## AlC (space group No. 12)
r²SCAN+rVV10 results
magnetization M: 0.00 Bohr magnetons per atom

## MgMn3Te4 (space group No. 129)
r²SCAN+rVV10 results
rigidity modulus: 16 GPa
modulus of elasticity in tension: 39 GPa

## Cr2InSi (space group No. 2)
r²SCAN results
E_form: -0.10 eV atom⁻¹

## AgSbTe3 (space group R3m)
r²SCAN+rVV10 results
mean atomic volume: 29.8 A^3/atom